{"formula": "Nb₂AsP", "sg": "Imm2", "case": "phosphorus-site silicon (Si(P)), 1 in every 9 substituted", "xc": "DFT (PBE)", "remark": "doubtful", "substitution energy [eV]": 1.42}